DFT results

According to GGA-PBE, TiNbAlC (space group P-3m1) has a density of states within about 0.4 eV of the Fermi level of 0.339 states/eV per atom.